compound; symmetry; theory; remark; result
Ta2Co2RuIrZn2; P-4m2; r²SCAN; -; "elastic constant (C11) 364 GPa; elastic constant (C12) 106 GPa; elastic constant (C13) 193 GPa; elastic constant (C33) 288 GPa; elastic constant (C44) 119 GPa; elastic constant (C66) 37.4 GPa"
IrS2; C2/m; r²SCAN; -; elastic constant (C46) -5.2 GPa
K2RuONBr5; Pnma; r²SCAN+rVV10; -; "elastic constant (C44) 7.5 GPa; elastic constant (C55) 7.4 GPa; elastic constant (C66) 6.8 GPa"
MgFe2PdO6; R3; r²SCAN+U; -; "elastic constant (C11) 326 GPa; elastic constant (C12) 152 GPa; elastic constant (C13) 141 GPa; elastic constant (C33) 288 GPa; elastic constant (C44) 98.6 GPa; elastic constant (C14) 2.3 GPa"
Sr2PdO4; Pbam; r²SCAN; -; "elastic constant (C44) 49.5 GPa; elastic constant (C55) 55.3 GPa; elastic constant (C66) 51.0 GPa"
Ca5(PO4)3Br; P63/m; r²SCAN; -; "elastic constant (C11) 121 GPa; elastic constant (C12) 31.5 GPa; elastic constant (C13) 62.7 GPa; elastic constant (C33) 177 GPa; elastic constant (C44) 42.1 GPa"
Ti2CrB6; P6/mmm; r²SCAN; -; "elastic constant (C11) 660 GPa; elastic constant (C12) 80.3 GPa; elastic constant (C13) 89.1 GPa; elastic constant (C33) 441 GPa; elastic constant (C44) 223 GPa"
Ir2Cu3Zn4; C2/m; r²SCAN; -; elastic constant (C46) -11.3 GPa
VSe2; Fmm2; r²SCAN+rVV10; elastically unstable; "elastic constant (C44) -6.5 GPa; elastic constant (C55) 48.8 GPa; elastic constant (C66) 19.3 GPa"
TlSO3F; Pnma; r²SCAN; -; "elastic constant (C11) 33.3 GPa; elastic constant (C12) 22.8 GPa; elastic constant (C13) 13.1 GPa; elastic constant (C22) 50.0 GPa; elastic constant (C23) 16.5 GPa; elastic constant (C33) 33.6 GPa"
Li2RhAl; F-43m; r²SCAN; -; "elastic constant (C11) 118 GPa; elastic constant (C12) 71.3 GPa; elastic constant (C44) 57.7 GPa"
MgMo2O2(PO4)2; P1; r²SCAN+U; -; "elastic constant (C45) 18.6 GPa; elastic constant (C46) 6.3 GPa; elastic constant (C56) 18.9 GPa"
ScMo2O6; P21; r²SCAN+U; -; elastic constant (C46) -39.3 GPa
Fe7Co4Ga; P-1; r²SCAN; -; "elastic constant (C44) 69.4 GPa; elastic constant (C55) 126 GPa; elastic constant (C66) 101 GPa; elastic constant (C14) -2.1 GPa; elastic constant (C15) -1.3 GPa; elastic constant (C16) -46.5 GPa"
Er3Os; Pnma; r²SCAN; -; "elastic constant (C11) 115 GPa; elastic constant (C12) 56.0 GPa; elastic constant (C13) 61.1 GPa; elastic constant (C22) 116 GPa; elastic constant (C23) 44.8 GPa; elastic constant (C33) 107 GPa"
ErAsSe; Pnma; r²SCAN; -; "elastic constant (C44) 90.9 GPa; elastic constant (C55) 43.6 GPa; elastic constant (C66) 43.7 GPa"